Simulation summary

With DFT-r2SCAN, we obtain for YbPd2Si (space group Pnma) a number of 5d electrons per ytterbium atom in filled states of 1.9, an occupied Yb 5d band center relative to the Fermi level of -3.47 eV, a number of 4f electrons per ytterbium atom in filled states of 13.6, an occupied Yb 4f band center relative to the Fermi level of -0.71 eV, a number of 4d electrons per palladium atom in filled states of 9.3 and an occupied Pd 4d band center relative to the Fermi level of -3.51 eV. Calculations on Ba2Mn(AsO4)2 (space group P21/c) with r²SCAN+U yield a number of 4p electrons per arsenic atom in filled states of 1.2, a DOS-weighted average of E − E_VBM over occupied As 4p states of -5.53 eV, a number of 2p electrons per oxygen atom in filled states of 5.1 and a DOS-weighted average of E − E_VBM over occupied O 2p states of -3.28 eV. With r²SCAN+rVV10, we obtain for Cs2Mg3SiAs4 (space group C222) a number of 5p electrons per cesium atom in filled states of 6.0, a DOS-weighted average of E − E_VBM over occupied Cs 5p states of -8.76 eV, a number of 3p electrons per silicon atom in filled states of 2.5, a number of 4s electrons per arsenic atom in filled states of 1.7, a DOS-weighted average of E − E_VBM over occupied As 4s states of -9.86 eV and a number of 4p electrons per arsenic atom in filled states of 4.5. Calculations on YBi2TaO8 (space group Cmmm) with DFT-r2SCAN yield a number of 4d electrons per yttrium atom in filled states of 1.1, an occupied Y 4d band center relative to the Fermi level of -3.85 eV, a number of 6s electrons per bismuth atom in filled states of 1.5, an occupied Bi 6s band center relative to the Fermi level of -8.95 eV, a number of 6p electrons per bismuth atom in filled states of 1.1 and an occupied Bi 6p band center relative to the Fermi level of -5.18 eV. Calculations on Sr2IrAgN (space group P4/mmm) with DFT-r2SCAN yield a number of 5d electrons per iridium atom in filled states of 7.8, an occupied Ir 5d band center relative to the Fermi level of -2.90 eV, a number of 4d electrons per silver atom in filled states of 9.9, an occupied Ag 4d band center relative to the Fermi level of -5.00 eV, a number of 2p electrons per nitrogen atom in filled states of 4.3 and an occupied N 2p band center relative to the Fermi level of -5.06 eV. Calculations on Bi12TiO20 (space group I23) with DFT-r2SCAN yield a number of 6s electrons per bismuth atom in filled states of 1.7, a DOS-weighted average of E − E_VBM over occupied Bi 6s states of -8.13 eV, a number of 6p electrons per bismuth atom in filled states of 1.4, a DOS-weighted average of E − E_VBM over occupied Bi 6p states of -3.36 eV, a number of 3d electrons per titanium atom in filled states of 2.1 and a DOS-weighted average of E − E_VBM over occupied Ti 3d states of -2.53 eV. With r²SCAN+rVV10, we obtain for Cu2P8Se3Br2 (space group Pbcm) a number of 3d electrons per copper atom in filled states of 9.7, a DOS-weighted average of E − E_VBM over occupied Cu 3d states of -1.79 eV, a number of 3p electrons per phosphorus atom in filled states of 3.3, a number of 4p electrons per selenium atom in filled states of 4.2, a number of 4p electrons per bromine atom in filled states of 5.6 and a DOS-weighted average of E − E_VBM over occupied Br 4p states of -2.35 eV. With DFT-r2SCAN, we obtain for CoNi3Ge2 (space group P-1) a number of 3d electrons per cobalt atom in filled states of 7.9, an occupied Co 3d band center relative to the Fermi level of -2.27 eV, a number of 3d electrons per nickel atom in filled states of 8.9, an occupied Ni 3d band center relative to the Fermi level of -2.00 eV, a number of 4s electrons per germanium atom in filled states of 1.5 and an occupied Ge 4s band center relative to the Fermi level of -9.58 eV. With r²SCAN+rVV10, we obtain for Tl3YbS3 (space group P2_1/m) a number of 3p electrons per sulfur atom in filled states of 4.6 and a DOS-weighted average of E − E_VBM over occupied S 3p states of -1.92 eV. Calculations on Ti2V2O7 (space group C2/m) with r²SCAN+U yield a number of 3d electrons per titanium atom in filled states of 2.0, a DOS-weighted average of E − E_VBM over occupied Ti 3d states of -4.77 eV, a number of 3d electrons per vanadium atom in filled states of 3.1, a DOS-weighted average of E − E_VBM over occupied V 3d states of -2.31 eV, a number of 2p electrons per oxygen atom in filled states of 4.9 and a DOS-weighted average of E − E_VBM over occupied O 2p states of -4.16 eV. Calculations on RhCu7 (space group Fm-3m) with DFT-r2SCAN yield a number of 4d electrons per rhodium atom in filled states of 8.7, an occupied Rh 4d band center relative to the Fermi level of -2.27 eV, a number of 3d electrons per copper atom in filled states of 9.8 and an occupied Cu 3d band center relative to the Fermi level of -2.76 eV. With r²SCAN+U, we obtain for Cs2KMo3F12 (space group R-3m) a number of 5p electrons per cesium atom in filled states of 6.0, a DOS-weighted average of E − E_VBM over occupied Cs 5p states of -7.27 eV, a number of 3p electrons per potassium atom in filled states of 6.0, a DOS-weighted average of E − E_VBM over occupied K 3p states of -12.04 eV, a number of 4d electrons per molybdenum atom in filled states of 3.8 and a DOS-weighted average of E − E_VBM over occupied Mo 4d states of -2.85 eV. Calculations on YZrP (space group I4/mmm) with DFT-r2SCAN yield a number of 4d electrons per yttrium atom in filled states of 2.2, an occupied Y 4d band center relative to the Fermi level of -2.23 eV, a number of 4d electrons per zirconium atom in filled states of 3.2, an occupied Zr 4d band center relative to the Fermi level of -1.84 eV, a number of 3p electrons per phosphorus atom in filled states of 3.8 and an occupied P 3p band center relative to the Fermi level of -3.69 eV. Calculations on YMnGe3 (space group P6_3/mmc) with DFT-r2SCAN yield a number of 4d electrons per yttrium atom in filled states of 2.1, an occupied Y 4d band center relative to the Fermi level of -3.61 eV, a number of 3d electrons per manganese atom in filled states of 5.8, an occupied Mn 3d band center relative to the Fermi level of -2.95 eV, a number of 4s electrons per germanium atom in filled states of 1.4 and an occupied Ge 4s band center relative to the Fermi level of -9.16 eV. With r²SCAN+rVV10, we obtain for GaZrBr7 (space group Pc) a number of 4s electrons per gallium atom in filled states of 1.0, a DOS-weighted average of E − E_VBM over occupied Ga 4s states of -7.22 eV, a number of 4p electrons per gallium atom in filled states of 1.6, a number of 4d electrons per zirconium atom in filled states of 2.5, a number of 4p electrons per bromine atom in filled states of 5.3 and a DOS-weighted average of E − E_VBM over occupied Br 4p states of -1.44 eV. Calculations on Tl2PbSnF6 (space group P1) with DFT-r2SCAN yield a number of 6p electrons per lead atom in filled states of 0.8, a DOS-weighted average of E − E_VBM over occupied Pb 6p states of -3.86 eV, a number of 5s electrons per tin atom in filled states of 1.6, a DOS-weighted average of E − E_VBM over occupied Sn 5s states of -3.29 eV, a number of 5p electrons per tin atom in filled states of 0.9 and a DOS-weighted average of E − E_VBM over occupied Sn 5p states of -3.38 eV. Calculations on ZnSnSi2O6 (space group C2/c) with DFT-r2SCAN yield a number of 3d electrons per zinc atom in filled states of 9.9, a DOS-weighted average of E − E_VBM over occupied Zn 3d states of -5.48 eV, a number of 5s electrons per tin atom in filled states of 1.6, a DOS-weighted average of E − E_VBM over occupied Sn 5s states of -3.65 eV, a number of 5p electrons per tin atom in filled states of 1.1 and a DOS-weighted average of E − E_VBM over occupied Sn 5p states of -3.60 eV. With DFT-r2SCAN, we obtain for MgPd8Sb2 (space group Immm) a number of 4d electrons per palladium atom in filled states of 9.4, an occupied Pd 4d band center relative to the Fermi level of -2.97 eV, a number of 5s electrons per antimony atom in filled states of 1.5, an occupied Sb 5s band center relative to the Fermi level of -10.40 eV, a number of 5p electrons per antimony atom in filled states of 3.2 and an occupied Sb 5p band center relative to the Fermi level of -4.64 eV. With r²SCAN+rVV10, we obtain for Cs6AuH3Br2 (space group C2/m) a number of 4p electrons per bromine atom in filled states of 5.8 and a DOS-weighted average of E − E_VBM over occupied Br 4p states of -2.08 eV. With DFT-r2SCAN, we obtain for NbV6W2 (space group P-1) a number of 4d electrons per niobium atom in filled states of 4.5, an occupied Nb 4d band center relative to the Fermi level of -1.88 eV, a number of 3d electrons per vanadium atom in filled states of 3.9, an occupied V 3d band center relative to the Fermi level of -1.47 eV, a number of 5d electrons per tungsten atom in filled states of 5.1 and an occupied W 5d band center relative to the Fermi level of -2.44 eV. With DFT-r2SCAN, we obtain for V4GaSnN2 (space group P-6m2) a number of 3d electrons per vanadium atom in filled states of 3.8, an occupied V 3d band center relative to the Fermi level of -2.45 eV, a number of 4s electrons per gallium atom in filled states of 1.2, an occupied Ga 4s band center relative to the Fermi level of -6.47 eV, a number of 4p electrons per gallium atom in filled states of 2.3 and an occupied Ga 4p band center relative to the Fermi level of -3.09 eV. With DFT-r2SCAN, we obtain for Pd14CuSb (space group Amm2) a number of 5p electrons per antimony atom in filled states of 3.1 and an occupied Sb 5p band center relative to the Fermi level of -5.03 eV. Calculations on Pb2UF8 (space group I4/mmm) with r²SCAN+U yield a number of 6s electrons per lead atom in filled states of 1.9, a DOS-weighted average of E − E_VBM over occupied Pb 6s states of -6.16 eV, a number of 6p electrons per lead atom in filled states of 0.6, a DOS-weighted average of E − E_VBM over occupied Pb 6p states of -5.37 eV, a number of 6d electrons per uranium atom in filled states of 1.1 and a DOS-weighted average of E − E_VBM over occupied U 6d states of -5.65 eV. With r²SCAN+rVV10, we obtain for C15H12O2 (space group P2_1) a number of 2p electrons per carbon atom in filled states of 2.8, a DOS-weighted average of E − E_VBM over occupied C 2p states of -4.33 eV, a number of 1s electrons per hydrogen atom in filled states of 0.7, a DOS-weighted average of E − E_VBM over occupied H 1s states of -5.14 eV, a number of 2p electrons per oxygen atom in filled states of 4.4 and a DOS-weighted average of E − E_VBM over occupied O 2p states of -4.12 eV.